Simulation summary

- In4Ga3As7 [R3m], R3m ordering, 14% unlike pairs: WC (remark: doubtful: it includes the strain energy of another functional's geometry) ΔE relative to the R3m ordered structure (29% unlike pairs) -0.341 meV atom⁻¹